Computed values

SCAN gives ordered Hf0.5Zr0.5O2 (space group No. 7) (uniaxial ε_[010] = +2.4%, ε_⊥ = 0) (remark: doubtful) an average electron effective mass of 1.91 m_0.

PBE+D3(BJ) predicts that BiAsSe2Te (space group No. 160) has an average electron effective mass of 0.12 m_0.

PBEsol gives SrH2GeO4 (space group No. 122) an average electron effective mass of 0.42 m_0.

PBEsol gives Li4PCl (space group No. 166) (biaxial ε_∥ = +2%, (0001) plane) an average electron effective mass of 0.31 m_0.

SCAN gives trigonal lithium niobate (remark: doubtful) an average electron effective mass of 1.11 m_0.

LDA gives PbHgS2 (space group P3m1) an average electron effective mass of 0.32 m_0.

PBE gives zinc-blende CdS (space group F-43m) an average electron effective mass of 0.12 m_0. Experiment gives CdS (hexagonal, P63mc) an electron mass of 0.21 m_e.

PBEsol predicts that ordered Hf0.75Zr0.25O2 (space group No. 1) (+2.25% [010]/[001] shear strain) has an average electron effective mass of 1.35 m_0.

LDA gives ordered LiTa0.5Nb0.5O3 (space group No. 15) (remark: doubtful) an average electron effective mass of 2.84 m_0.

PBE gives ordered Cd0.25Hg0.25Zn0.5S (space group No. 8) an average electron effective mass of 0.11 m_0.

PBE gives HgSe (space group P3221) (remark: doubtful) an average electron effective mass of 0.73 m_0. As measured, HgSe (F-43m) has an electron mass of 0.03 m_e (density-of-states).

r²SCAN predicts that ordered In0.5GaAl0.5S3 (space group No. 146) has an average electron effective mass of 0.15 m_0.